Sn2Pt2Se3S5, sheet / SevenNet-l3i5 (machine-learned potential) / mixing energy relative to isostructural SnPtS$_{4}$ and SnPtSe$_{4}$ sheets 9.955 meV per atom